Ru(0001) (clean surface), HfI4 adsorbed on a full inhibitor layer of trimethoxy(propyl)silane (bound by Si(nPr)(OMe)3 → SiC6H15O3* + ½ H2; 1.9 per nm²), less one molecule per cell,, 1.57 nm² supercell; r2SCAN+rVV10; shortest distance from the molecule's Hf to the surface's Ru 2.61 Å; height of the precursor's Hf above the undisturbed layer's top heavy atom -3.2 Å; net Bader charge of the adsorbed molecule -0.08 e